Formula	Space group	System	Method	Remark	Result
WZn6	Fm-3m	Mo-for-W substitution, 1-in-4 replacement	r2SCAN-L	doubtful: it includes the strain energy of another functional's geometry	ΔE_sub -0.48 eV
wurtz-stannite AgCd2GaSe4	-	-	PET-OMAD-S+D3(BJ) (machine-learned potential)	-	cell volume per atom 25.3 A^3/atom
AuCu4Mg4	I4/mmm	-	HSE06	-	cell volume per atom 15.9 A^3/atom
Ag4Zn3	I4/mmm	(100) surface, 6.1 Å film	PBEsol	doubtful: the cells may differ in a second way, such as a distortion that only some of them made, so their differences needn't come from the stated change	average DOS within approximately ±0.2 eV of the Fermi level 0.355 states/eV per atom
Zr2Ta2Se7S	Pm	dopants close together	vdW-DF3-opt1	doubtful: it includes the strain energy of another functional's geometry	pair interaction energy E_int (negative values indicate attraction) 0.013 eV
gamma-TiCu	P4/nmm	Mn-for-Ti substitution, 1-in-16 replacement	PET-OMat-S (machine-learned potential)	-	ΔE_sub 0.71 eV
Ba2Mg2Ga	P-1	Al-for-Ga substitution, 1-in-6 replacement	PBEsol	-	ΔE_sub 0.49 eV
MgSc2In	Cmcm	neutral Sc-on-In antisite defect, 32-atom host supercell	SG4	-	average DOS within approximately ±0.4 eV of the Fermi level 0.970 states/eV per atom
CdSc2In	C2/m	-	r²SCAN	-	bulk elastic modulus 74 GPa
aluminum trichloride (AlCl3)	R-3	sheet, 2L	r2SCAN+D3(BJ)	-	IP 8.28 eV
Ni5Sn	Cmmm	(100) slab, slab thickness = 7.3 Å	r²SCAN	doubtful	WF 4.75 eV
Sc7Si2Te2	Imm2	-	r2SCAN+D3(BJ)-ATM+SOC	-	average DOS within approximately ±0.4 eV of the Fermi level 0.888 states/eV per atom
Ag5Te2Se	C2/c	-	PBEsol	-	cell volume per atom 24.6 A^3/atom
Ni2ZrGe2	I4/mmm	(100) slab, slab thickness = 5.7 Å	BEEF-vdW	-	average DOS within approximately ±0.2 eV of the Fermi level 0.770 states/eV per atom
TaMoS4	Pmma	sheet, 2L	HSE06+D3(BJ)	-	average DOS within approximately ±0.2 eV of the Fermi level 0.274 states/eV per atom
In3S4	I41/amd	Ga substituting for In (6-fold site), 1 in 12	r²SCAN	-	average DOS within approximately ±0.4 eV of the Fermi level 0.305 states/eV per atom
Ta3Fe	Pm-3n	neutral Fe vacancy, 32-atom host supercell	BEEF-vdW	-	average DOS within approximately ±0.4 eV of the Fermi level 0.839 states/eV per atom
ZrIrGe	Pnma	-	mBEEF	-	heat of formation -1.00 eV/atom
PbTi3O7	P2_1/m	Sc-for-Ti substitution (site 3 of 3), 1-in-12 replacement	r²SCAN	doubtful: the moment doesn't fit the electron count, so bands are partly filled on this k-mesh	M_tot per cell 0.778 μB; maximum spin magnetic moment on a single atom 0.099 μB
Sc2Pd4Zn3	C2/m	-	PET-OMat-S (machine-learned potential)	-	bulk elastic modulus 116 GPa
Cd3Hg3S5Te	P3m1	Al-for-Hg substitution (site 3 of 3), 1-in-9 replacement	PBEsol	doubtful	M_tot per cell 0.311 μB; maximum spin magnetic moment on a single atom 0.021 μB
Pd5SnSe	P4/mmm	neutral Se vacancy, 28-atom cell, from the pure elements	WC	doubtful: it includes the strain energy of another functional's geometry	ΔEf 1.65 eV
TaFeAs	Pnma	Sc substituting for Ta, 1 in 8	r²SCAN	-	average DOS within approximately ±0.4 eV of the Fermi level 0.536 states/eV per atom
MgY3Pd2CuAl2	Amm2	(110) surface, 7.5 Å film	r²SCAN	-	average DOS within approximately ±0.2 eV of the Fermi level 0.631 states/eV per atom
ordered GaAs0.8Sb0.2	I-4	(100) slab, slab thickness = 4.5 Å	PBEsol	-	theoretical E_gap 0.00 eV
Ba2YO3F	P4/nmm	Rb substituting for Ba (5-fold site), 1 in 8	r2SCAN+rVV10	doubtful: the moment doesn't fit the electron count, so bands are partly filled on this k-mesh	M_tot per cell 0.878 μB; maximum spin magnetic moment on a single atom 0.180 μB
Hf6Zr2C3N5	Cm	neutral C vacancy (site 3 of 3), 48-atom host supercell	HSE06	-	average DOS within approximately ±0.4 eV of the Fermi level 0.228 states/eV per atom
InGa3N2As2	P3m1	(11-20) slab, slab thickness = 9.1 Å	PBEsol	-	IP 4.59 eV
Sr2NiH5	I4mm	-	HSE06	doubtful: a missing or small moment may come from starting with too little spin, or none	average DOS within approximately ±0.4 eV of the Fermi level 0.191 states/eV per atom
RuPt	P4/mmm	(110) slab, slab thickness = 11.4 Å	PBEsol	-	average DOS within approximately ±0.2 eV of the Fermi level 1.416 states/eV per atom
ordered GaAs0.75Sb0.25	Pmm2	neutral As vacancy (site 2 of 2), 32-atom host supercell	PBEsol	doubtful: the moment doesn't fit the electron count, so bands are partly filled on this k-mesh	M_tot per cell 0.704 μB; maximum spin magnetic moment on a single atom 0.055 μB
VSiTe	P4/nmm	-	rVV10	-	elastic stiffness constant C33 57.73 GPa; elastic stiffness constant C44 10.08 GPa; Hill-averaged Poisson ratio 0.277